| Compound | Space group | System | Method | Remark | Result |
|---|---|---|---|---|---|
| hydroxylated (0001) surface of α-Al₂O₃ at a bridging OH coverage of 15.3 nm⁻² | - | band of the rock of CH3 bonded to O (6 modes per cell) at the reacting site after the step O-H* + Hf(OMe)4 → O-Hf(OMe)3* + MeOH, 1.4 nm² cell | DFT (PBEsol) | such values missed their lab check in r2SCAN+rVV10; the product may have lower forms | intensity-weighted mean harmonic frequency 1132 cm^-1 |
| c-Si | - | H at an interstitial site neighboring C at an interstitial site, charge -1, C1 symmetry, local vibrational mode: the 3rd highest of 6, a bend or wag of H across its bond to C | RPBE at r2SCAN's lattice | - | harmonic wavenumber for a supercell of 64 lattice sites with single-k-point sampling 906 cm^-1 |
| low-cristobalite SiO₂(101) (single-silanol coverage: 4.9 nm⁻²) | - | band of the O-H stretch of weakly hydrogen-bonded OH bonded to Si (the lower in wavenumber of 2 such; one mode per cell) at the reacting site after the step Hf-O-H* + HfCl4 → Hf-O-HfCl3* + HCl (earlier: HfCl4 binds at O-H and loses Cl as HCl, then H2O replaces the grafted group's Cl with OH, releasing HCl (three times)), 1.6 nm² cell | rev-vdW-DF2 | such values missed their lab check in r2SCAN+rVV10; the product may have lower forms | harmonic normal-mode frequency 3494 cm^-1 |
| beta-Si₃N₄ | P6₃/m, hexagonal | H at an interstitial site neighboring a N vacancy, charge -2, Cs symmetry, local vibrational mode: the only one, mainly a stretch of Si-H | DFT (r2SCAN) | - | mode frequency (harmonic) 1885 cm^-1; harmonic vibrational frequency of the deuterated defect (H → D) 1353 cm^-1; harmonic frequency with one ²⁸Si atom 1.54 Å from the defect's H replaced by ³⁰Si 1884 cm^-1 |
| HfO₂ | Pca2₁, orthorhombic | H at an interstitial site, charge -1, C1 symmetry, local vibrational mode: the highest of 3 | DFT (r2SCAN) | - | mode frequency (harmonic) 1596 cm^-1; harmonic wavenumber for a supercell of 96 lattice sites with single-k-point sampling 1596 cm^-1; harmonic vibrational frequency of the deuterated defect (H → D) 1139 cm^-1 |
| Ge(001)-(2×1) surface terminated with hydrogen except at the reaction site | - | band of the umbrella of SiH3 bonded to Ge (2 modes per cell) at the reacting site after the step Si2H6(g) → SiH3* + SiH3* (at the two atoms of one dimer (bare Ge and bare Ge)), 2.6 nm² cell | rev-vdW-DF2 | the product may have lower forms | intensity-weighted mean harmonic frequency 820 cm^-1 |
| 4H-SiC | - | native C interstitial neighboring P on the Si site, 4H polytype, charge -1, C1 but nearly Cs symmetry, local vibrational mode: the highest of 3, an asymmetric C-C-P stretch | DFT (r2SCAN) | - | mode frequency (harmonic) 1407 cm^-1; ω_harm (¹²C → ¹³C at the defect's C) 1370 cm^-1; wavenumber ν̃ in the harmonic approximation (C-13 replacing one C-12 atom 1.45 Å away from the defect's C) 1392 cm^-1 |